When an ordered monolayer of the phosphonic acid C7H9O3P (R-PO(OH)2 → RPO3H* + ½ H2, R = benzyl) on bare Pt(111) (4.28 molecules per nm², 2 per cell) is calculated with rev-vdW-DF2, the average number of bonds to the surface is 2 per molecule and the average length of the bonds between the molecule's oxygen and surface platinum is 2.17 Å.